[r2SCAN] single Cl atom inserted into amorphous W2N, in one cell, at the highest saddle of the easiest endless path, with nearby atoms W 2.38, W 2.39, W 2.46, N 2.54, N 2.58, N 2.63, W 2.84, W 2.89, W 2.97 Å away (remark: a learned potential made the glass; no mode is imaginary here, as the unstable one also moves the host): Cl vibrational frequency (frozen host, lowest of three modes) = 128 1/cm, frequency of the second-lowest of the three chlorine vibrational modes with the host held fixed = 330 1/cm, Cl vibrational frequency (frozen host, highest of three modes) = 405 1/cm
[LAK ΔSCF on r²SCAN geometries] amorphous phase of In-Ga-Zn-O with 5:1:3 cation stoichiometry, In atom (with a share of the trapped electrons; neighbours O at 2.14, 2.17, 2.23 and 2.30 Å; nearest metal In at 2.92 Å; 1.81 Å from the defect) at an O vacancy holding one H (charge -1; as H on metal; the missing O was bonded to 4 In; nearest metals In at 1.8 Å, In at 1.9 Å, In at 2.1 Å, In at 2.8 Å and Ga at 3.7 Å) (remark: not checked against measurements; a learned potential made the glass; it may ionize in a larger cell; metals trap two of the electrons, and in HSE06 such forms are almost never as stable as charge +1; without the cell's charged background, about 0.2 eV higher per unit of positive charge): ΔEB(In 3d) with respect to the pristine-film In average = -0.56 eV
[r²SCAN+rVV10 on rev-vdW-DF2 geometries] bare AlN(10-10) surface, ordered monolayer of the thiol C6HF5S (R-SH → RS* + H*, R = pentafluorophenyl, H* on a surface anion), 2-molecule cell, 3.24 molecules/nm² (remark: this kind of calculation missed its lab check; such changes were mostly too negative): coating-induced vacuum level shift without band bending = 0.61 eV
[r²SCAN+rVV10] BCl3/α-cristobalite SiO2(101) with 4.9 Cl nm⁻², adsorbed without dissociation, 0.61/nm²: substrate deformation energy E_def,sub = 0.01 eV, adsorbate distortion energy = 0.00 eV, adsorbate-surface interaction energy E_int at the adsorbed geometry = -0.31 eV, E_ads,nl (nonlocal dispersion part of the adsorption energy) = -0.24 eV, ΔZPE_ads = 0.01 eV, maximum adsorbate vibrational wavenumber (harmonic approximation) = 950 1/cm
[PBEsol on HSE06 geometries] o-hafnia (space group Pca21), complex of Si on the Hf site and Mg on the Hf site, charge -3, spin 1/2, about C1 symmetry, nucleus: O with 1 Si at 1.67 Å, 1 Mg at 2.11 Å and 1 Hf at 2.14 Å, 1.67 Å from the atom with the most spin (remark: the electron may be partly the host's own; the sign means little, as η is near 1): ¹⁷O NQCC = 2.71 MHz
[r²SCAN-D4//ωB97X-D3(BJ)] gas-phase dissociative ionization e⁻ + CoCp(PMe3) → CoCp + PMe3⁺ + 2 e⁻ (remark: not checked against measurements): Eth (thermochemical, 0 K) = 9.82 eV
[rev-vdW-DF2] the reaction Si2H6* → 2 SiH3* on Ni-terminated δ-Ni2Si(100) (axes b < a < c) precovered with 13.4 Si per nm², 1.05 nm² cell (remark: this method missed its lab check on clean surfaces' barriers): transition-state energy relative to the adsorbed reactant = 1.26 eV, transition-state energy referenced to the vapor-phase reactant = 0.81 eV
[RPBE//rev-vdW-DF2] the reaction IrF6* → IrF5* + F* on Ir(211) precovered with 6.4 CH3 per nm², 1.09 nm² cell (remark: it binds differently on the clean surface): change in transition-state energy from the clean surface, with both energies relative to the gas = 1.70 eV
[HISS] near-interfacial V_O defect with one N atom added, a-ZrO2 on a-SiO2, 1.2 Å into the a-ZrO2 from interface 1 (remark: one site in one model; shallow levels aren't counted; the defect moves or rebonds away from this site; includes a wider rearrangement of the stack; a more oxidized form may be more stable): preferred charge state for a Fermi level at the valence band top of amorphous ZrO2 = 5 e, stable charge state with the Fermi level at the conduction band minimum of a-ZrO2 = -1 e
[RPBE on rescaled r²SCAN geometries] molybdenum (space group Im-3m), (100) cleavage through a layer of substitutional Y on Mo sites, Γ_Y = 2.52 nm⁻² (1 per 4 primitive 2D cells), cell charge q = 0, cleaved between atomic planes spaced by 1.58 Å (remark: not checked against measurements; may be of another magnetic state): rigid ΔW_sep per Y atom (doped minus pure crystal) = -2.47 eV, maximum traction under rigid separation (estimated at the r2SCAN peak-traction opening) = 30.8 GPa, relative change in maximum cleavage stress with respect to the pristine crystal, estimated at the separation where the r²SCAN traction peaks = -17.0 %
[r2SCAN] O vacancy with added H near the interface of SiO2 on Si0.75Ge0.25(001) strained to Si, 1.8 Å into the a-SiO2 from interface 1 (remark: one site in one model; not checked against measurements): Eb vs. free H atom (EF = EV of Si0.75Ge0.25, positive when bound) = 1.93 eV
[r²SCAN ΔSCF on r²SCAN+rVV10 geometries] surface-fluorinated monoclinic ZrO2(001) bearing 7.5 bridging fluorine atoms per square nanometer, surface Zr atom (bonded to 4 O and 2 F, and to Cl of the adsorbate; 0.9 Å below the adsorbate-free surface's top heavy atom) beside reacted SiMe3Cl (split into C3H9Si (on O) and Cl (on Zr)), adsorbate coverage of 0.93 per nm² (remark: its lab check passed, but had no case like this; its calibration, in a metal, may not carry over; other products may be lower; less sure for a transition metal in a compound): Zr 3d5/2 core ionization energy (relative to the vacuum level of the surface with no adsorbate, calibrated using one experimental peak) = 188.21 eV
[r2SCAN] amorphous In-Ga-Zn oxide (In:Ga:Zn = 1:2:1), O atom (bonded to 2 Ga and 1 Zn; 3.32 Å from the defect) at interstitial H (charge -1; as H on metal; nearest metals Ga at 1.6 Å, Ga at 2.7 Å, Ga at 2.9 Å, Zn at 3.2 Å and Zn at 3.4 Å) (remark: such values missed their lab check; a learned potential made the glass; usually not the lowest form at this charge): nuclear quadrupole coupling constant C_Q of ¹⁷O = 5.30 MHz, EFG asymmetry parameter η = 0.20
[DD-RSH-CAM] GaAl3P4 (space group P-43m), Fe on the Al site, alloy with ordered site occupancies (remark: this method missed its lab check on levels): zero-phonon line for electron capture in charge state 0 = 1.28 eV, Franck-Condon shift dFC for capture of an electron by a center of charge 0 = 0.15 eV, avg. phonon energy (e⁻ capture at q = 0) = 45 meV, Huang–Rhys factor (lower bound) for electron capture in the 0 charge state = 3.4, classical nonradiative multiphonon (NMP) barrier for electron capture in charge state 0 = 2.10 eV, photoluminescence peak energy for radiative recombination of a conduction-band electron with the defect in charge state 0 = 1.13 eV
[rev-vdW-DF2//r²SCAN+rVV10] OH-terminated amorphous Ta2O5 (4.7 OH nm⁻²), etch step *Ta + *OH + HBr(g) → *Ta-Br + H2O(g) (HBr turning OH into H2O), r(Ta–O) 1.86, 1.90, 1.93, 1.97, 2.16 and 2.17 Å in the initial state, 1.27 nm² cell (remark: not checked against measurements; one patch of a glass that a learned potential made; the surface is metastable, as it has a lower form): binding energy of the reactant to the surface (negative if bound) = -0.40 eV, energy of the separated products relative to the separated reactants = -0.30 eV, ΔE on going from isolated reactants to isolated products at the preferred site among those tested = -0.48 eV, reaction energy ΔEr (free reactants to adsorbed products, desorption excluded) = -0.51 eV
[HSE06-D3(BJ)//r²SCAN+rVV10] bare InAs(110), etch step *In + *AsH2 + HBr(g) → *In-Br + AsH3(g) (HBr turning AsH2 into AsH3; once the site has reacted with 2 HBr), 1.57 nm² cell (remark: not checked against measurements; a higher saddle may lie on the way; a lower path may exist; the saddle covers only a later part of the step): barrier height ΔE‡ above the adsorbed pre-reaction complex = 0.57 eV, relative TS energy (separated reactants = 0) = -0.05 eV
[r2SCAN] In-Zn-O in the amorphous phase (In:Zn at. ratio 1:1), Zn atom (bonded to 4 O; 2.43 Å from the defect) at an O vacancy with one H 2.3 Å away (charge -1; as H on metal; the missing O was bonded to 1 In and 3 Zn; the metals nearest to the vacant site are In at 1.5 Å, Zn at 1.7 Å, Zn at 1.9 Å, Zn at 2.4 Å and Zn at 3.4 Å) (remark: not checked against measurements; a learned potential made the glass; it may ionize in a larger cell; metals trap two of the electrons, and in HSE06 such forms are almost never as stable as charge +1; without the cell's charged background, about 0.2 eV higher per unit of positive charge; with the core hole its sign may differ): initial-state ΔBE(Zn 1s) vs. the Zn mean in the defect-free film = 0.48 eV, Zn 1s binding energy shift in the initial-state approximation, relative to the same atom without the defect = 0.29 eV
[harmonic transition-state theory on optB88-vdW//rev-vdW-DF2] reaction SiH4* + Cl* → SiH3* + HCl* on Si-terminated IrSi(011) (axes b < a < c) precovered with 8.9 Cl per nm², 1.57 nm² of surface per periodic cell (remark: the same calculation in rev-vdW-DF2 missed its lab check on clean surfaces' barriers; DFT didn't follow the whole path; may be too fast, as any rise to the separated fragments isn't counted): log10 of the reverse rate coefficient in s⁻¹ per surface site at 300 °C, for unit coverages of the reacting species = -1.2
[PBEsol] wurtzite-type AlN with zinc substituted on 8.33% and zirconium on 8.33% of the cation sites, ε = 0% (biaxial), (0001) film, Al40Zn4Zr4N48 SQS supercell, collective wurtzite-to-wurtzite inversion via the layered-hexagonal geometry (remark: the same calculation in r2SCAN+rVV10 missed its lab check; real films switch at far lower fields): ideal coercive field from the steepest point of the switching energy profile, forward = 27.9 MV/cm, intrinsic Ec from the steepest slope of the path (backward) = 28.1 MV/cm
[r²SCAN on r²SCAN+rVV10 geometries] hydroxylated wurtzite ZnO(10-10) (OH_t 3.0 nm⁻², OH_br 3.0 nm⁻², H2O 3.0 nm⁻²), C atom (in C2H6In; bonded to 3 H and In; one of 2 alike) of the adsorbed product of the step O-H* + InMe3 → O-InMe2* + CH4, adsorbate coverage of 0.75 per nm² (remark: the product may have lower forms): Bader atomic charge q(C) in the electronic ground state = -0.40 e, atoms-in-molecules (AIM) charge on C with the core vacancy present and its charge counted = -1.20 e, adsorbate Bader electron gain in the core-hole state (overstates charge transfer) = 0.13
[r²SCAN on r²SCAN+rVV10 geometries] non-crystalline Y2Si2O7, one Ar atom, at one cell's bottleneck, in a ring of 2 Y, 3 Si and 5 O atoms, centred 1.6 Å from the nearest atom of the undisturbed glass, closest contact Ar to O 2.55 Å (remark: not checked against measurements; a learned potential made the glass; bonds of the glass change; a lower path may be missing): gas permeation barrier, taken as the maximum insertion energy along the easiest path through the glass with respect to the free gas = 3.37 eV, ETS − E_min for diffusion (TS: highest point of the easiest path through the glass, min: lowest-energy site) = 2.62 eV
[LAK + Landauer transport] Si at the Σ9 (114)[1-10] symmetric tilt boundary in face-centred cubic Rh, sitting substitutionally on Rh positions, solute excess counted as 3.26 solute atoms per nm² (remark: the same calculation in r2SCAN missed its lab check on pure metals' clean boundaries; may not be converged): ΔγGB (specific resistance change from the clean GB) = 0.052 fΩ m², ASR (area-specific resistance) = 0.451 fΩ m², electron reflection coefficient R (mean) = 51.9 %, conductance per area from the Landauer formula = 1.150 ×10¹⁵ S/m²
[binary-encounter-Bethe (BEB) theory on G0W0 levels//ωB97X-D3(BJ)] gaseous TaCl(OH), name: chloro(hydroxo)tantalum (remark: not checked against measurements; a ground state's spin is unsure): maximum total electron-impact ionization cross section = 11.6 Å², incident electron energy at maximum ionization cross section = 66 eV
[LAK on r²SCAN geometries] Ga-Zn-O in the amorphous phase (Ga:Zn at. ratio 1:2), O atom (bonded to 1 Ga and 2 Zn; 2.80 Å from the defect) at interstitial H (charge -1; as a hydroxyl; nearest metals Zn at 2.3 Å, Zn at 2.4 Å, Zn at 2.6 Å, Zn at 2.7 Å and Ga at 3.0 Å) (remark: such values missed their lab check; a learned potential made the glass; metals trap two of the electrons, and in HSE06 such forms are almost never as stable as charge +1; includes a lasting rearrangement of the glass): nuclear quadrupole coupling constant C_Q of ¹⁷O = 5.26 MHz